Calculated properties

Within r²SCAN+U, Sr₂La₃CuFe₄O₁₅ (No. 166) is found to have a nearest neighbours (Fe–O) of 1.92 Å, a nearest neighbours (Cu–O) of 1.95 Å, a nearest neighbours (La–O) of 2.66 Å and a nearest neighbours (Sr–O) of 2.74 Å. AgAu₂Bi (No. 123) was studied in r²SCAN, where its mean Bader basin volume (Ag) equals 16.9 Å³, its mean Bader basin volume (Au) equals 21.6 Å³ and its mean Bader basin volume (Bi) equals 22.2 Å³. Within r²SCAN+U, Ca2FeO4 (I4/mmm) is found to have a permittivity at 633 nm (ε1) of 4.4 and a permittivity at 633 nm (ε2) of 0.96. Nd₅Tl₃ (No. 140) was studied in r²SCAN (remark: 4f levels left out), where its theoretical band gap equals 0.00 eV.